DFT results

Crystal; Space group; Method; Largest spin moment within a sphere [μB]; Best other order less best altermagnet [meV per magnetic atom]
MnHC₂O₃; No. 14; r2SCAN meta-GGA; 4.15; -12